DFT results

crystal  case  functional  remark  core-level Zn 2p binding-energy shift (relative to its element's mean in the defect-free film) [eV]
amorphous InGaZnO4 (cooled at 3 K/ps)  Zn atom (with a share of the trapped electrons; neighbours O at 2.01, 2.01 and 2.01 Å; nearest metal In at 2.57 Å; 4.3 Å from the defect) at interstitial H (charge -1; as a hydroxyl; nearest metals Ga at 2.4 Å, In at 2.4 Å, Zn at 2.4 Å, In at 2.7 Å and Ga at 3.4 Å)  HSE06 ΔSCF on r²SCAN geometries  not checked against measurements; a learned potential made the glass; metals trap two of the electrons, and in HSE06 such forms are almost never as stable as charge +1; includes a lasting rearrangement of the glass; without the cell's charged background, about 0.2 eV higher per unit of positive charge  -0.01